Zn₂SrRb₂Se₄ (C2/m) | r2SCAN+rVV10 | mean Bader basin volume (Rb) 29.0 Å³ | mean Bader basin volume (Sr) 18.7 Å³ | mean Bader basin volume (Zn) 14.8 Å³ | mean Bader basin volume (Se) 38.1 Å³
Be₂RaSi₂O₇ (Pmn2₁) | r2SCAN | mean Bader basin volume (Ra) 26.6 Å³ | mean Bader basin volume (Be) 1.4 Å³ | mean Bader basin volume (Si) 2.8 Å³ | mean Bader basin volume (O) 14.7 Å³
AlCuTeSe (I2₁2₁2₁) | r2SCAN | mean Bader basin volume (Cu) 16.2 Å³ | mean Bader basin volume (Al) 7.5 Å³ | mean Bader basin volume (Te) 40.4 Å³ | mean Bader basin volume (Se) 33.7 Å³
Al₃Nb₂Hf₄C₃ (C2/c) | r2SCAN | mean Bader basin volume (Hf) 14.0 Å³ | mean Bader basin volume (Nb) 14.9 Å³ | mean Bader basin volume (Al) 21.8 Å³ | mean Bader basin volume (C) 12.7 Å³
Rb₃LaP₂O₈ (P-3m1) | r2SCAN | mean Bader basin volume (Rb) 26.0 Å³ | mean Bader basin volume (La) 18.7 Å³ | mean Bader basin volume (P) 2.8 Å³ | mean Bader basin volume (O) 17.6 Å³
AlPtMn (P6₃/mmc) | r2SCAN | mean Bader basin volume (Mn) 11.5 Å³ | mean Bader basin volume (Pt) 27.0 Å³ | mean Bader basin volume (Al) 6.2 Å³
Sc₄N (C2/c) | r2SCAN | mean Bader basin volume (Sc) 20.8 Å³ | mean Bader basin volume (N) 15.9 Å³
InCa₂Si (P2₁/m) | r2SCAN | mean Bader basin volume (Ca) 15.9 Å³ | mean Bader basin volume (In) 39.8 Å³ | mean Bader basin volume (Si) 38.4 Å³
NiTlIO₆ (P312) | r2SCAN | mean Bader basin volume (Tl) 15.9 Å³ | mean Bader basin volume (Ni) 8.4 Å³ | mean Bader basin volume (I) 8.7 Å³ | mean Bader basin volume (O) 12.7 Å³
RhPbH₂F₈ (C2/m) | r2SCAN+rVV10 | mean Bader basin volume (Pb) 22.5 Å³ | mean Bader basin volume (Rh) 10.5 Å³ | mean Bader basin volume (H) 0.9 Å³ | mean Bader basin volume (F) 14.3 Å³
C₈H₇ClO (P2₁2₁2₁) | r2SCAN+rVV10 | mean Bader basin volume (C) 10.1 Å³ | mean Bader basin volume (H) 6.1 Å³ | mean Bader basin volume (O) 18.1 Å³ | mean Bader basin volume (Cl) 30.4 Å³
Cr₃Mn₅Li₃O₁₆ (Cm) | r2SCAN+U | mean Bader basin volume (Li) 3.1 Å³ | mean Bader basin volume (Mn) 6.7 Å³ | mean Bader basin volume (Cr) 7.7 Å³ | mean Bader basin volume (O) 12.9 Å³
Cr₃NaO₈ (C2/m) | r2SCAN+U | mean Bader basin volume (Na) 8.7 Å³ | mean Bader basin volume (Cr) 7.3 Å³ | mean Bader basin volume (O) 15.7 Å³
GaFeMg (P4/nmm) | r2SCAN | mean Bader basin volume (Mg) 6.5 Å³ | mean Bader basin volume (Fe) 15.2 Å³ | mean Bader basin volume (Ga) 26.4 Å³
ZnY₂BaS₅ (I4/mcm) | r2SCAN | mean Bader basin volume (Ba) 25.5 Å³ | mean Bader basin volume (Y) 14.4 Å³ | mean Bader basin volume (Zn) 12.2 Å³ | mean Bader basin volume (S) 26.8 Å³
Ta₁₂P₇ (P-6) | r2SCAN | mean Bader basin volume (Ta) 14.5 Å³ | mean Bader basin volume (P) 17.2 Å³
InCu₂Sr₂ (Immm) | r2SCAN | mean Bader basin volume (Sr) 21.1 Å³ | mean Bader basin volume (Cu) 24.5 Å³ | mean Bader basin volume (In) 36.4 Å³
Sc₄Y₂S₉ (P-3c1) | r2SCAN | mean Bader basin volume (Y) 14.6 Å³ | mean Bader basin volume (Sc) 10.3 Å³ | mean Bader basin volume (S) 29.7 Å³
Mn₈O₁₃F₃ (P1) | r2SCAN+U | mean Bader basin volume (Mn) 7.1 Å³ | mean Bader basin volume (O) 11.3 Å³ | mean Bader basin volume (F) 10.6 Å³
Cr₂B (dichromium boride) (Fddd) | r2SCAN | mean Bader basin volume (Cr) 9.7 Å³ | mean Bader basin volume (B) 8.9 Å³
IrLa₃Si₂ (Pnma) | r2SCAN | mean Bader basin volume (La) 24.7 Å³ | mean Bader basin volume (Ir) 26.1 Å³ | mean Bader basin volume (Si) 28.4 Å³
ZnCo₄Ge₆ (I-42m) | r2SCAN | mean Bader basin volume (Co) 12.2 Å³ | mean Bader basin volume (Zn) 13.7 Å³ | mean Bader basin volume (Ge) 16.0 Å³
Bi₂Ag₃Cs₃ (R-3m) | r2SCAN+rVV10 | mean Bader basin volume (Cs) 39.3 Å³ | mean Bader basin volume (Ag) 29.5 Å³ | mean Bader basin volume (Bi) 46.1 Å³
Zr₄O (Pm-3m) | r2SCAN | mean Bader basin volume (Zr) 20.9 Å³ | mean Bader basin volume (O) 10.4 Å³
V₁₀Si₆N (P-31m) | r2SCAN | mean Bader basin volume (V) 10.0 Å³ | mean Bader basin volume (Si) 16.4 Å³ | mean Bader basin volume (N) 9.8 Å³
Rh₂PdMgO₆ (Cmmm) | r2SCAN | mean Bader basin volume (Mg) 5.3 Å³ | mean Bader basin volume (Pd) 14.7 Å³ | mean Bader basin volume (Rh) 11.3 Å³ | mean Bader basin volume (O) 11.2 Å³
RaSrCu2O4 (P4/mmm) | r2SCAN+U | mean Bader basin volume (Ra) 25.7 Å³ | mean Bader basin volume (Sr) 15.3 Å³ | mean Bader basin volume (Cu) 12.4 Å³ | mean Bader basin volume (O) 12.8 Å³
SnAg₂Ca₃ (P-3m1) | r2SCAN | mean Bader basin volume (Ca) 15.0 Å³ | mean Bader basin volume (Ag) 33.9 Å³ | mean Bader basin volume (Sn) 43.1 Å³
SnCs₃Cl₇ (P4/mbm) | r2SCAN+rVV10 | mean Bader basin volume (Cs) 39.0 Å³ | mean Bader basin volume (Sn) 12.2 Å³ | mean Bader basin volume (Cl) 33.4 Å³
ZnSr₃Ba₆ (P2₁/m) | r2SCAN | mean Bader basin volume (Ba) 55.5 Å³ | mean Bader basin volume (Sr) 62.0 Å³ | mean Bader basin volume (Zn) 53.7 Å³
Rh₄La₂LiAs₃ (P-4m2) | r2SCAN | mean Bader basin volume (Li) 3.2 Å³ | mean Bader basin volume (La) 20.7 Å³ | mean Bader basin volume (Rh) 20.1 Å³ | mean Bader basin volume (As) 18.6 Å³
MgSc₂S₄ (magnesium scandium sulfide) (Pnma) | r2SCAN | mean Bader basin volume (Mg) 6.2 Å³ | mean Bader basin volume (Sc) 10.3 Å³ | mean Bader basin volume (S) 30.6 Å³